Computed values

gas-phase dissociative ionization e⁻ + SiMeI3 → SiI3 + CH3⁺ + 2 e⁻ by PBE0-D3(BJ)//ωB97X-D3(BJ) (remark: not checked against measurements) => thermodynamic threshold energy at 0 K 13.48 eV
the gas-phase ion-pair formation e⁻ + SiMe3(O2CH) → SiMe2(O2CH)⁺ + CH3⁻ + e⁻ by ωB97M-V//ωB97X-D3(BJ) (remark: not checked against measurements) => thermodynamic threshold energy at 0 K 9.55 eV
dissociative attachment of a free electron to WH2F2 (gas phase, products WH2F⁻ and F) by r2SCAN-D4//ωB97X-D3(BJ) (remark: not checked against measurements; a ground state's spin is unsure) => thermodynamic threshold energy at 0 K 4.87 eV
the gas-phase ion-pair formation e⁻ + Si2HCl5 → Si(SiCl3)Cl2⁺ + H⁻ + e⁻, parent molecule: pentachlorodisilane by ωB97M-V//ωB97X-D3(BJ) (remark: not checked against measurements) => thermodynamic threshold energy at 0 K 10.43 eV
reaction OsO2(g) + e⁻ → OsO⁺(g) + O⁻(g) + e⁻ by CCSD(T)//ωB97X-D3(BJ) (remark: not checked against measurements; some of this molecule's thresholds have a large triples correction; a ground state's spin is unsure) => thermodynamic threshold energy at 0 K 13.95 eV
gas-phase dissociative electron attachment e⁻ + GeH2MeCl → GeH2Cl⁻ + CH3 by r2SCAN-D4//ωB97X-D3(BJ) (remark: not checked against measurements) => thermodynamic threshold energy at 0 K 0.88 eV
reaction SiFI(g) + e⁻ → SiI⁺(g) + F⁻(g) + e⁻ by CCSD(T)//ωB97X-D3(BJ) (remark: not checked against measurements) => thermodynamic threshold energy at 0 K 9.95 eV
process RuF2(g) + e⁻ → RuF(g) + F⁺(g) + 2e⁻ by PBE0-D3(BJ)//ωB97X-D3(BJ) (remark: not checked against measurements) => thermodynamic threshold energy at 0 K 22.58 eV
reaction MoCl2(g) + e⁻ → MoCl(g) + Cl⁻(g) by CCSD(T)//ωB97X-D3(BJ) (remark: not checked against measurements) => thermodynamic threshold energy at 0 K 0.39 eV
the gas-phase dissociative electron attachment e⁻ + SiMe2(SH) → SiMe(SH) + CH3⁻ by PBE0-D3(BJ)//ωB97X-D3(BJ) (remark: not checked against measurements) => thermodynamic threshold energy at 0 K 2.42 eV
dissociative electron ionisation of isolated RuH4 to RuH3⁺ + H + 2e⁻ (cation rearranged) by B2GP-PLYP-D3(BJ)//ωB97X-D3(BJ) (remark: not checked against measurements) => thermodynamic threshold energy at 0 K 10.67 eV
gas-phase dissociative ionization e⁻ + HfCp(NH2) → HfCp⁺ + NH2 + 2 e⁻ by B2GP-PLYP-D3(BJ)//ωB97X-D3(BJ) (remark: not checked against measurements; a ground state's spin is unsure) => thermodynamic threshold energy at 0 K 10.46 eV
gas-phase dissociative ionization e⁻ + As(OEt) → As + OEt⁺ (rearranged) + 2 e⁻ by ωB97M-V//ωB97X-D3(BJ) (remark: not checked against measurements) => thermodynamic threshold energy at 0 K 8.95 eV
OH⁻ formation from As(OH)3 by gas-phase DEA with loss of neutral As(OH)2 by ωB97M-V//ωB97X-D3(BJ) (remark: not checked against measurements) => thermodynamic threshold energy at 0 K 2.19 eV
reaction AlCl2(NiPr2)(g) + e⁻ → AlCl(NiPr2)⁺(g) + Cl⁻(g) + e⁻ by r2SCAN-D4//ωB97X-D3(BJ) (remark: not checked against measurements) => thermodynamic threshold energy at 0 K 7.68 eV
GeH3⁻ formation from GeH(GeH3) by gas-phase DEA with loss of neutral GeH by r2SCAN-D4//ωB97X-D3(BJ) (remark: not checked against measurements) => thermodynamic threshold energy at 0 K 0.69 eV
the gas-phase ion-pair formation e⁻ + [CuF]2 → CuF⁺ + CuF⁻ + e⁻ by B2GP-PLYP-D3(BJ)//ωB97X-D3(BJ) (remark: not checked against measurements; the double hybrid and the other functionals disagree) => thermodynamic threshold energy at 0 K 11.62 eV
gas-phase dissociative electron attachment e⁻ + Ru(allyl)I(CO) → Ru(allyl)(CO) + I⁻ by r2SCAN-D4//ωB97X-D3(BJ) (remark: not checked against measurements) => thermodynamic threshold energy at 0 K 0.05 eV
gas-phase ion-pair formation e⁻ + B(CH2SiMe3)Cl2 → BCl2⁻ + CH2SiMe3⁺ (rearranged) + e⁻ by B2GP-PLYP-D3(BJ)//ωB97X-D3(BJ) (remark: not checked against measurements) => thermodynamic threshold energy at 0 K 9.83 eV
gas-phase dissociative ionization e⁻ + GaMe3 → GaMe2⁺ + CH3 + 2 e⁻ by PBE0-D3(BJ)//ωB97X-D3(BJ) (remark: not checked against measurements) => thermodynamic threshold energy at 0 K 9.04 eV
gas-phase ion-pair formation e⁻ + Ni(CNMe) → Ni⁺ + CNMe⁻ (as loosely held pieces) + e⁻, CNMe: methyl isocyanide by r2SCAN-D4//ωB97X-D3(BJ) (remark: not checked against measurements) => thermodynamic threshold energy at 0 K 10.30 eV
gas-phase dissociative electron attachment e⁻ + AsMe2(NCO) → AsMe2⁻ + NCO by r2SCAN-D4//ωB97X-D3(BJ) (remark: not checked against measurements) => thermodynamic threshold energy at 0 K 2.80 eV
the gas-phase dissociative electron attachment e⁻ + VCp → V⁻ + Cp by ωB97M-V//ωB97X-D3(BJ) (remark: not checked against measurements; unsure, as CCSD(T) disagrees) => thermodynamic threshold energy at 0 K 2.95 eV
gas-phase dissociative ionization e⁻ + AlCl2(NMe3) → AlCl2 + NMe3⁺ + 2 e⁻ by B2GP-PLYP-D3(BJ)//ωB97X-D3(BJ) (remark: not checked against measurements) => thermodynamic threshold energy at 0 K 9.14 eV